First-principles data

| formula | theory | remark | result |
|---|---|---|---|
| AlSb(111)A [F-43m]/Sb2Te3(0001) [R-3m], lattice match 2 | r2SCAN+rVV10 with HSE06 band edges | - | valence band step from Sb2Te3 to AlSb 0.477 eV; conduction band step from Sb2Te3 to AlSb 1.82 eV |
| Ta4N5(001) [I4/m]/Nb4N5(001) [I4/m] junction | r2SCAN+rVV10 | - | interface separation energy 3.75 J m-2; shortest interfacial contact distance 2.11 angstrom; ΔΦ (Ta4N5 relative to Nb4N5) -0.279 eV |
| InP(110) [F-43m]/AlWO4(20-1) [C2/m] | r2SCAN+rVV10 with HSE06 band edges | - | valence band step from AlWO4 to InP 1.05 eV; conduction band step from AlWO4 to InP 0.102 eV |
| Fm-3m NbN(100) on P-3m1 Hf2N2S(0001) | r2SCAN+rVV10 with HSE06 band edges | this method failed a lab check: a barrier's change between two metals on one substrate | n-type Schottky barrier 0.00648 eV; p-type Schottky barrier 1.74 eV |
| Nb(110) [Im-3m]/YNbO4(010) [C2/c] junction | r2SCAN+rVV10 | this method failed a lab check: work of separation | interface separation energy 1.88 J m-2 |
| ZrO2(111) (baddeleyite structure)–Cr(110) interface | r2SCAN+rVV10 with HSE06 band edges | - | n-type Schottky barrier 0.947 eV |
| Pt(111) [Fm-3m]/ThS2(001) [Pnma] junction | r2SCAN+rVV10 | - | shortest interfacial contact distance 2.26 angstrom; interface dipole potential step ΔV 1.32 eV |
| CoPt(100) [P4/mmm] on a HfO2(100) [P42/nmc] substrate | r2SCAN+rVV10 with HSE06 band edges | this method failed a lab check: a barrier's change between two metals on one substrate | n-type Schottky barrier 2.41 eV; p-type Schottky barrier 3.89 eV |
| BaO(100) [Fm-3m]/NaErS2(10-14) [R-3m] junction | r2SCAN+rVV10 | - | interface separation energy 1.17 J m-2; shortest interfacial contact distance 2.19 angstrom; interface dipole potential step ΔV -3.11 eV |
| SnO2(110) [P42/mnm]/Ca3SiO(100) [Pnma] junction | r2SCAN+rVV10 | - | interface separation energy 2.11 J m-2; shortest interfacial contact distance 2.26 angstrom; interface dipole potential step ΔV 3.54 eV |
| FeAl3Si2(001) [Pbcn]/Cu(111) [Fm-3m] junction | r2SCAN+rVV10 | - | interface separation energy 2.90 J m-2; shortest interfacial contact distance 2.21 angstrom; ΔΦ (FeAl3Si2 relative to Cu) -0.413 eV |
| IrF3(01-12) [R-3c]/Si(110) [Fd-3m] junction, lattice match 2 | r2SCAN+rVV10 | - | interface separation energy 2.82 J m-2; shortest interfacial contact distance 1.68 angstrom; interface dipole potential step ΔV 2.71 eV |
| Rb2Se(111) [Fm-3m]/MoS2(0001) [P63/mmc] junction | r2SCAN+rVV10 | - | interface separation energy 0.276 J m-2; shortest interfacial contact distance 3.55 angstrom; interface dipole potential step ΔV -1.63 eV |
| Hf3Si2(100) [P4/mbm] on a ZrO2(001) [P42/nmc] substrate | r2SCAN+rVV10 with HSE06 band edges | this method failed a lab check: a barrier's change between two metals on one substrate | n-type Schottky barrier 1.19 eV; p-type Schottky barrier 4.50 eV |
| PbTi gate on HfO2 | r2SCAN | a learned potential made the glass; this method failed a lab check: effective work function on HfO₂ | metal gate effective work function 3.73 eV |
| 2D heterostructure PtSeS/ZrSeS | HSE06 with r2SCAN's spin-orbit shift | - | theoretical energy gap of ZrSeS 1.38 eV; theoretical energy gap of PtSeS 2.11 eV |